First-principles data

UPdGa5 (P4/mmm)
functional: r2SCAN meta-GGA
U spin moment magnitude (with SOC): 2.04 μ_B

Tl3VCl6 (P2_1/c)
functional: r2SCAN+U+rVV10
V spin moment magnitude (with SOC): 1.76 μ_B
net spin magnetic moment including spin–orbit interaction: 2.00 μB per formula unit

Ra3CaAm2O9 (P-3m1)
functional: r2SCAN meta-GGA
Am spin moment magnitude (with SOC): 3.72 μ_B

Sr3Pa2PuP6 (C2/m)
functional: r2SCAN+rVV10
Pa spin moment magnitude (with SOC): 0.17 μ_B
Pu spin moment magnitude (with SOC): 4.53 μ_B
net spin magnetic moment including spin–orbit interaction: 5.40 μB per formula unit

Rb2U3NpO12 (R-3m)
functional: r2SCAN meta-GGA
U spin moment magnitude (with SOC): 0.52 μ_B
Np spin moment magnitude (with SOC): 0.96 μ_B
net spin magnetic moment including spin–orbit interaction: 0.82 μB per formula unit

U2TiSe6 (C2/m)
functional: r2SCAN+rVV10
U spin moment magnitude (with SOC): 1.73 μ_B
Ti spin moment magnitude (with SOC): 0.43 μ_B

Cm5Nb2O12 (C2/m)
functional: r2SCAN meta-GGA
Cm-site μ_spin magnitude (incl. SO coupling): 6.22 μ_B
Nb spin moment magnitude (with SOC): 0.19 μ_B

W2CoIr9 (P4/mmm)
functional: r2SCAN meta-GGA
Co spin moment magnitude (with SOC): 2.18 μ_B

SrPuF5 (C2/c)
functional: r2SCAN+U
Pu spin moment magnitude (with SOC): 4.29 μ_B

Hf3Co2IrGa3 (P-62m)
functional: r2SCAN meta-GGA
Co spin moment magnitude (with SOC): 0.95 μ_B
Ir spin moment magnitude (with SOC): 0.19 μ_B
net spin magnetic moment including spin–orbit interaction: 0.31 μB per formula unit

KPuTiO5 (C2/c)
functional: r2SCAN meta-GGA
Pu spin moment magnitude (with SOC): 2.51 μ_B
net spin magnetic moment including spin–orbit interaction: 2.84 μB per formula unit

Pu2ClF4 (R-3m)
functional: r2SCAN meta-GGA
Pu spin moment magnitude (with SOC): 4.67 μ_B
net spin magnetic moment including spin–orbit interaction: 10.71 μB per formula unit